{"formula": "gaseous SiMeBr2", "case": "name: dibromo(methyl)silicon", "xc": "ωB97X-D3(BJ)", "Si-C distance [Å]": 1.866, "Si-Br distance (center to ligand) [Å]": 2.216, "Br-Si-Br angle [degrees]": 109, "Br-Si-C angle [degrees]": 109}
{"formula": "monoclinic zirconium oxide", "sg": "P2_1/c", "case": "Pd_Zr center, q = 0", "xc": "r2SCAN", "remark": "such values missed their lab check, which had only other elements", "initial-state Zr 3d binding-energy shift from the perfect crystal (one atom 3.2 Å from the defect's centre) [eV]": 0.03, "initial-state Zr 3d binding-energy shift from the perfect crystal (one atom 3.3 Å from the defect's centre) [eV]": 0.10, "initial-state Zr 3d binding-energy shift from the perfect crystal (one atom 3.4 Å from the defect's centre, the lower in value of 2 sorts there) [eV]": -0.02, "initial-state Zr 3d binding-energy shift from the perfect crystal (one atom 3.4 Å from the defect's centre, the higher in value of 2 sorts there) [eV]": 0.04, "initial-state Zr 3d binding-energy shift from the perfect crystal (one atom 3.6 Å from the defect's centre) [eV]": -0.10, "initial-state Zr 3d binding-energy shift from the perfect crystal (one atom 3.7 Å from the defect's centre) [eV]": -0.20}
{"formula": "gaseous Mo(CO)5(N2)⁺", "case": "doublet, cation of: pentacarbonyl(dinitrogen)molybdenum", "xc": "ωB97X-D3(BJ)", "Hirshfeld charge on the Mo atom [e]": 0.34, "least positive Hirshfeld charge on one carbonyl ligand [e]": 0.10, "most positive Hirshfeld charge on one carbonyl ligand [e]": 0.11, "Hirshfeld charge on the dinitrogen ligand [e]": 0.15, "Hirshfeld spin population on the Mo atom": 0.70, "lowest Hirshfeld spin population on one carbonyl ligand": 0.04}
{"formula": "Cl substituting for W at the coincidence interface of tetragonal WSi2(110) with Ta-terminated WC-type TaN(0001)", "case": "areal solute density 1/0.71 nm⁻², commensurate 4:9 surface cells, θ = 0.2°, ε(TaN) = 3.1%, 2.3%", "xc": "r2SCAN", "remark": "this method missed its lab check; an idealized interface, with no sites tried inside the TaN; the host has moments that may be an artifact; the conductor would break within itself first", "Rice-Wang change in the work of separation per solute atom (negative if embrittling) (solute on the TaN fracture surface) [eV]": -5.22, "change in the work of separation per area (solute on the TaN fracture surface) [J/m²]": -1.18}